{"formula": "Si(110) covered with hydrogen except at the reacting site", "case": "band of the Si-H stretch of SiH3 bonded to Ge (2 modes per cell) at the reacting site after the step SiH4(g) → SiH3* + H* (at two bonded surface atoms (bare Ge and bare Ge)), in-plane cell area of 1.3 nm²", "xc": "PBEsol", "remark": "the product may have lower forms", "harmonic wavenumber (intensity-weighted mean) [cm-1]": 2136}
{"formula": "alpha-Al2O3", "sg": "R-3c", "case": "Be on Al's site, charge +1, C1 but nearly C3 symmetry, local vibrational mode: the highest of 2", "xc": "PBEsol at r2SCAN's lattice", "remark": "its lab check passed, but had no case like this; may lie within the host's longitudinal optical band", "harmonic wavenumber [cm-1]": 897}
{"formula": "4H-SiC", "sg": "P63mc", "case": "interstitial Si, 4H polytype, charge -2, C1 symmetry, local vibrational mode: the 2nd highest of 4 found about its light atoms, mostly of atoms other than the defect's Si", "xc": "r2SCAN", "remark": "further local modes may be missing; may lie within the host's longitudinal optical band", "harmonic wavenumber [cm-1]": 968, "harmonic wavenumber (³⁰Si in place of ²⁸Si at the defect's Si) [cm-1]": 966}
{"formula": "gaseous MoS3⁻", "case": "doublet, anion of: molybdenum trisulfide", "xc": "ωB97X-D3(BJ)", "harmonic wavenumber (mode 1 of 6 in ascending order) [cm-1]": 45, "harmonic wavenumber (mode 2 of 6 in ascending order) [cm-1]": 160, "harmonic wavenumber (mode 3 of 6 in ascending order) [cm-1]": 160, "harmonic wavenumber (mode 4 of 6 in ascending order) [cm-1]": 511, "harmonic wavenumber (mode 5 of 6 in ascending order) [cm-1]": 570, "harmonic wavenumber (mode 6 of 6 in ascending order) [cm-1]": 570}
{"formula": "α-cristobalite SiO2(101) surface with 4.9 single silanol groups per nm²", "case": "band of the symmetric Mo-Cl stretch of Cl bonded to Mo (one mode per cell) at the reacting site before the step O-MoCl4* + NH3 → O-MoCl3(NH2)* + HCl (earlier: MoCl5 binds at O-H and loses Cl as HCl), in-plane cell area of 1.6 nm²", "xc": "PBEsol", "remark": "such values missed their lab check in r2SCAN+rVV10", "harmonic wavenumber [cm-1]": 404}
{"formula": "β-Si3N4(0001) with NH2 and NH coverages of 6.0 and 6.0 nm⁻²", "case": "band of the antisymmetric N-H stretch of weakly hydrogen-bonded NH2 bonded to Si (7 modes per cell) at the reacting site before the step N-H* + MoCl5 → N-MoCl4* + HCl, in-plane cell area of 1.5 nm²", "xc": "r2SCAN+rVV10", "remark": "such values missed their lab check in r2SCAN+rVV10", "harmonic wavenumber (intensity-weighted mean) [cm-1]": 3600, "harmonic wavenumber with D in place of H [cm-1]": 2654}
{"formula": "β-gallia", "case": "Ga monovacancy complexed with O-site N (VGa–NO), charge +4, at a 4-fold site of Ga and a 4-fold site of O, C1 but nearly Cs symmetry, local vibrational mode: the 3rd highest of 3, mostly of atoms other than the defect's N", "xc": "RPBE at r2SCAN's lattice", "remark": "its lab check passed, but had no case like this", "harmonic wavenumber [cm-1]": 1044}
{"formula": "gaseous BCl2", "case": "name: boron dichloride", "xc": "ωB97X-D3(BJ)", "harmonic wavenumber (mode 1 of 3 in ascending order) [cm-1]": 284, "harmonic wavenumber (mode 2 of 3 in ascending order) [cm-1]": 712, "harmonic wavenumber (mode 3 of 3 in ascending order) [cm-1]": 1008}
{"formula": "hydroxylated m-HfO2(-111) surface (OH coverage: 2.3 nm⁻² terminal, 2.3 nm⁻² bridging)", "case": "band of the bend of OH bonded to two Hf (the higher in wavenumber of 2 such; one mode per cell) at the reacting site before the step OH* + CF3COOH → O2CCF3* + H2O, in-plane cell area of 1.3 nm²", "xc": "PBEsol", "remark": "such values missed their lab check in r2SCAN+rVV10", "harmonic wavenumber [cm-1]": 1147}
{"formula": "monoclinic ZrO2", "sg": "P21/c", "case": "interstitial F next to interstitial H, charge 0, C1 symmetry, local vibrational mode: the 2nd highest of 2, a bend or wag of H across its bond to O", "xc": "r2SCAN", "remark": "the structure may be metastable in r2SCAN", "harmonic wavenumber [cm-1]": 903, "harmonic wavenumber (¹⁸O in place of ¹⁶O at an O 0.97 Å from the defect's H) [cm-1]": 898}
{"formula": "cubic zinc telluride", "case": "H interstitial complexed with Te-site N (H_i–N_Te), charge 0, C3v symmetry, local vibrational mode: the 4th highest of 5", "xc": "r2SCAN", "harmonic wavenumber [cm-1]": 375, "harmonic wavenumber (D in place of the defect's H) [cm-1]": 365, "harmonic wavenumber (¹⁵N in place of ¹⁴N at the defect's N) [cm-1]": 365}
{"formula": "zinc-blende Si0.5Ge0.5", "case": "H interstitial complexed with Si-site P (H_i–P_Si), an ordered alloy, charge 0, C3v symmetry, local vibrational mode: the highest of 2, mainly a stretch of P-H", "xc": "PBEsol at r2SCAN's lattice", "remark": "may depend on the cell's size and k-points; rough, as the stretch pulls hard on its neighbours", "harmonic wavenumber [cm-1]": 1576}
{"formula": "monoclinic IGZO", "sg": "#10", "case": "O interstitial complexed with Ga-site Si (O_i–Si_Ga), Ga and Zn ordered in rows, charge -1, C1 symmetry, local vibrational mode: the 3rd highest of 4", "xc": "RPBE at r2SCAN's lattice", "remark": "its lab check passed, but had no case like this", "harmonic wavenumber [cm-1]": 782}
{"formula": "gaseous [LiCl]2", "case": "name: lithium chloride dimer", "xc": "ωB97X-D3(BJ)", "harmonic wavenumber (mode 1 of 6 in ascending order) [cm-1]": 181, "harmonic wavenumber (mode 2 of 6 in ascending order) [cm-1]": 217, "harmonic wavenumber (mode 3 of 6 in ascending order) [cm-1]": 396, "harmonic wavenumber (mode 4 of 6 in ascending order) [cm-1]": 470, "harmonic wavenumber (mode 5 of 6 in ascending order) [cm-1]": 488, "harmonic wavenumber (mode 6 of 6 in ascending order) [cm-1]": 554}
{"formula": "GaN(0001) surface with 75% of the surface Ga sites terminated by NH2 and 25% by NH3", "case": "band of the antisymmetric N-H stretch of weakly hydrogen-bonded NH2 bonded to Ga (the lower in wavenumber of 2 such; 3 modes per cell), in-plane cell area of 1.0 nm²", "xc": "r2SCAN+rVV10", "remark": "the slab has an unscreened polarization field", "harmonic wavenumber (intensity-weighted mean) [cm-1]": 3497, "harmonic wavenumber with D in place of H [cm-1]": 2569}
{"formula": "gaseous RhF3", "case": "name: rhodium trifluoride", "xc": "ωB97X-D3(BJ)", "harmonic wavenumber (mode 1 of 6 in ascending order) [cm-1]": 91, "harmonic wavenumber (mode 2 of 6 in ascending order) [cm-1]": 178, "harmonic wavenumber (mode 3 of 6 in ascending order) [cm-1]": 203, "harmonic wavenumber (mode 4 of 6 in ascending order) [cm-1]": 617, "harmonic wavenumber (mode 5 of 6 in ascending order) [cm-1]": 685, "harmonic wavenumber (mode 6 of 6 in ascending order) [cm-1]": 704}
{"formula": "gaseous SiHI2⁺", "case": "singlet, cation of: diiodosilyl radical", "xc": "ωB97X-D3(BJ)", "harmonic wavenumber (mode 1 of 6 in ascending order) [cm-1]": 98, "harmonic wavenumber (mode 2 of 6 in ascending order) [cm-1]": 368, "harmonic wavenumber (mode 3 of 6 in ascending order) [cm-1]": 474, "harmonic wavenumber (mode 4 of 6 in ascending order) [cm-1]": 538, "harmonic wavenumber (mode 5 of 6 in ascending order) [cm-1]": 776, "harmonic wavenumber (mode 6 of 6 in ascending order) [cm-1]": 2328}